We ran r²SCAN+U on FePt$_2$SbO$_8$ in Imm2 and found that its density is 8.76 g/cm³ and its energy above competing phases is 3 meV/atom.
When BaPt2As in I41/amd is calculated with r²SCAN+rVV10, the density is 9.13 g/cm³, the energy above competing phases is 76 meV/atom, the cohesive energy is 5.19 eV/atom and the states at Fermi level is 0.30 per eV per atom.
When W$_2$IrAl$_2$ in I4/mmm is calculated with DFT (r2SCAN), the density is 13.75 g/cm³, the energy above competing phases is 195 meV/atom, the cohesive energy is 6.38 eV/atom and the states at Fermi level is 0.53 per eV per atom.
When Li$_2$Ag$_4$Te$_3$ in P$\bar{3}$m1 is calculated with r²SCAN+D4, the density is 6.35 g/cm³.
When La4Sc3AlO12 in P21/c is calculated with DFT (r2SCAN), the density is 5.92 g/cm³, the energy above competing phases is 27 meV/atom and the cohesive energy is 7.03 eV/atom.
When Ir$_6$Sn$_5$Bi in P31m is calculated with DFT (r2SCAN), the density is 13.55 g/cm³, the cohesive energy is 5.27 eV/atom and the states at Fermi level is 0.311 per eV per atom.
We ran r²SCAN+rVV10 on MgBe$_5$As$_2$Se$_3$ in Imm2 and found that its density is 3.96 g/cm³, its energy above competing phases is 73 meV/atom and its cohesive energy is 3.87 eV/atom.
When TlGa13Te20 in R3 is calculated with r²SCAN+rVV10, the density is 5.66 g/cm³, the energy above competing phases is 49 meV/atom and the cohesive energy is 3.04 eV/atom.
When CuMgInTe$_3$ in Cm is calculated with r²SCAN+rVV10, the density is 5.22 g/cm³, the energy above competing phases is 27 meV/atom and the cohesive energy is 3.22 eV/atom.
We ran DFT (r2SCAN) on Li$_4$FeIr$_2$O$_8$ in I4/mmm and found that its density is 7.24 g/cm³ and its cohesive energy is 4.50 eV/atom.
We ran DFT (r2SCAN) on Re$_2$IrB$_6$ in Cmcm and found that its density is 12.73 g/cm³, its cohesive energy is 6.93 eV/atom and its states at Fermi level is 0.256 per eV per atom.
We ran DFT (r2SCAN) on Cs$_2$HfWB$_2$O$_9$ in C222$_1$ and found that its density is 4.75 g/cm³, its energy above competing phases is 26 meV/atom and its cohesive energy is 6.31 eV/atom.